Simulation summary

Pb3ZrTi2O9 in Pmm2, In at the Ti position (InTi) | the study of a defect (r2SCAN, against HSE06's band edges) | defect formation energy at mid-gap under the most favorable growth conditions: -0.07 eV
Cu8In4Al4Te15I in P1 | HSEsol | formation energy from the elements: -0.40 eV per atom
LaAsSe4 in P-1 | G0W0 with spin-orbit coupling | calculated bandgap: 1.33 eV
2H-barium nickelate (10-10) | the study of adsorption in HSE06+D4 (starting from r2SCAN's structures) | HSE06-D4 adsorption energy of H2O: -0.98 eV | HSE06-D4 adsorption energy of NH3: -0.68 eV | HSE06+D4 adsorption energy difference (H2O minus NH3): -0.30 eV
SrZn11 in I41/amd | r2SCAN meta-GGA | net spin moment: 0.00 μ_B/atom
LaCu4Si2 (041) in Cmmm | RPBE (remark: on (041), next to La and Si) | RPBE activation energy for N2 dissociation from the gas phase: 1.55 eV | dissociation barrier of adsorbed N2 (RPBE): 1.68 eV | transition-state energy E_TS for dissociative adsorption of N2 with the RPBE functional: 1.55 eV | E_ads(dissociated N2, adjacent fragments, RPBE): 0.15 eV
LiSr4Si4N8F in P4nc | an estimate of Ce³⁺'s light (r2SCAN+U ΔSCF and a learned potential's force constants, scaled to measurement) | estimated photon energy of 5d → 4f emission from trivalent cerium: 2.15 eV
Cu2SiS3 in Imm2 | r2SCAN meta-GGA | net spin moment: 0.00 μ_B/atom
NaSmTiO4 in P4/nmm | r2SCAN meta-GGA (remark: 4f moments left out) | net spin moment: 0.00 μ_B/atom
Ba3Er2O5I2 in I4/mmm | r2SCAN meta-GGA | crystallographic density D_x: 6.43 g/cm3 | ΔE vs. competing phases: 26 meV atom⁻¹
LiMgPtAl (210) in F-43m | r2SCAN meta-GGA | vacuum work function: 3.68 eV
K3NbTe4 in Pnma | r2SCAN+rVV10 | cell volume per atom: 38.5 Å^3/atom
NbP2 (niobium diphosphide) in C2/m, interstitial He (He_{i}) | r2SCAN meta-GGA (remark: in a cell of 18 atoms) | binding energy of a single interstitial He atom: -2.66 eV | volume change on inserting one He atom: 6.1 Å3
Ag8Hg4NiGe3O16 in P1 | r2SCAN meta-GGA | formation energy from the elements: -0.67 eV per atom
Ba3Hf2O7 in I4/mmm | r2SCAN meta-GGA | depth of the in-gap state of the self-trapped hole: 1.46 eV | self-trapping energy of the hole polaron: 0.48 eV
SrCaAu2 in Pmma | r2SCAN meta-GGA | bulk modulus B_0: 47 GPa
ordered Hg0.8Cd0.2Te0.2S0.8 in I-4m2 | r2SCAN+rVV10 | formation energy from the elements: -0.29 eV per atom
BiNiO3 (bismuth nickelate) in P-1 | r2SCAN+U+rVV10 | bulk modulus B_0: 132 GPa
Mg6Ir in Cmcm | DFT (PBEsol) | formation energy from the elements: -0.16 eV per atom
In3Al8BiP12 in P1 | r2SCAN meta-GGA | crystallographic density D_x: 3.51 g/cm3 | ΔE vs. competing phases: 60 meV atom⁻¹ | cohesive energy per atom: 3.82 eV per atom
Ti6Cr7 in R-3m | r2SCAN meta-GGA | average energy of a set of vacancies: 2.68 eV
BaMo3Te3 in P63/m | r2SCAN+rVV10 | shear elastic modulus: 33 GPa | Young's modulus: 83 GPa
Y3InO6 in Ia-3 | r2SCAN+rVV10 | formation energy from the elements: -3.39 eV per atom
PbZrO3 in Pbam, Cr on Zr's site | r2SCAN, against HSE06's band edges | donor ionization energy: 2.81 eV | acceptor ionization energy: 1.22 eV | deepest defect level measured from the nearest band edge: 1.22 eV | peak emission energy E_em of the defect: 1.57 eV | classical capture barrier height in the configuration coordinate diagram: 0.57 eV
CdZr(AsO4)2 in C2/m, (10-1) surface, against: Si | HSE06, as a correction to r2SCAN+rVV10 (remark: about 1.4 eV less on a face of like energy) | HSE06 ionization potential: 8.52 eV | HSE06 electron affinity: 3.74 eV
SiS in Cmcm | HSE06 hybrid DFT | net spin moment: 0.00 μ_B/atom
NbRhSi (111) in Pnma | r2SCAN meta-GGA | vacuum work function: 4.46 eV
CaAu2O4 in I41/a | r2SCAN meta-GGA | calculated bandgap: 2.04 eV
TiGeTe4 in Cmc21, (010) surface | the study of adsorption in BEEF-vdW (on RPBE's structures) | Bayesian error estimate σ for the adsorption energy of hydrogen (BEEF-vdW): 0.17 eV
Zn7TiTa8O28 in P1 | r2SCAN meta-GGA | bulk modulus B_0: 120 GPa
Ti2NbC3 in P-3m1 | r2SCAN meta-GGA | crystallographic density D_x: 5.91 g/cm3 | ΔE vs. competing phases: 10 meV atom⁻¹ | cohesive energy per atom: 7.33 eV per atom | density of states at the Fermi level: 0.25 per eV per atom
Hg2CdSeS2 in Cmc21 | r2SCAN+rVV10 | shear elastic modulus: 14 GPa | Young's modulus: 38 GPa